Simulation summary

Hf2SnTiO8 [Cmm2, #35] by r²SCAN (remark: without LO-TO splitting) -> highest-frequency Γ mode without LO–TO splitting 796 cm⁻¹
NbNi2Mg [P4/mmm] by SevenNet-0 (machine-learned potential) -> bulk modulus K 163 GPa
Zn2MoO5 [C2, #5], at 6 gigapascals by HSE -> cell length a 10.14 Å, b-axis length 3.809 Å, lattice parameter c 6.119 Å, ρ 5.452 g/cm3, mean NN distance 1.858 Å, mean bond length between the Zn site and its 6 nearest neighbours 2.156 Å
SrPbCdO2Br2 [Cm, #8] by HSEsol -> volume 22.4 Å³/atom
In2Ga5AlP8 [P3m1, #156] by HSE (remark: doubtful: it includes the strain energy of another functional's geometry) -> heat of formation -0.46 eV/atom
CdHgZn2S4 [R3m, #160], uniaxial [11-20] strain of -3% by r²SCAN -> E_strain 4.061 meV/atom, uniaxial stress σ (positive in tension) -1.945 GPa
ordered Zr0.5Ti0.5N [Pmma, #51] by HSE -> theoretical bandgap energy 0.00 eV
Ga2Al4P3Sb3 [P3m1, #156] by HISS -> theoretical bandgap energy 0.55 eV
Ba2AlBiO6 [Fm-3m] by AK13 (remark: doubtful) -> directionally averaged hole effective mass (harmonic mean) 1.163 m_e
Co2RuSi2 [I4/mmm, #139], +2% equibiaxial strain in (001), other strain components zero by DFT-LDA -> average DOS within approximately ±0.2 eV of the Fermi level 1.311 states/eV per atom, spin polarisation of the electronic states near the Fermi level -11.29 %, largest atomic spin magnetic moment 0.213 μ_B
ThOsH6 [R-3m, #166] by GGA-PBEsol -> lowest ω_opt(Γ) (< 0 if imaginary) 71.33 cm⁻¹, ⟨ε_∞⟩ 9.741, n_avg (long-wavelength limit, mean over directions) 3.121, refractive index difference n_e − n_o 0.035
LiAl3 [Cmmm, #65] by r²SCAN -> volume 16.1 Å³/atom